Computed values

Formula, Symmetry, Method, Result
Fe3Ni5, Cmmm, r²SCAN, E_f -0.1 eV per atom
Gd₃BiO₃, "C2/m, no. 12", r²SCAN, B_0 98 GPa